Calculated properties

| crystal | case | theory | remark | adsorption-induced change in the spin magnetic moment of the ferromagnetic slab [μB per molecule] |
|---|---|---|---|---|
| bare Ni(111) surface | ordered monolayer of the carboxylic acid C13H26O2 (R-COOH → RCOO* + ½ H2, R = dodecyl), coverage 4.81 molecules nm⁻², 1 per surface cell | rev-vdW-DF2 | not checked against measurements; uncertain by about 0.2 μB | 0.2 |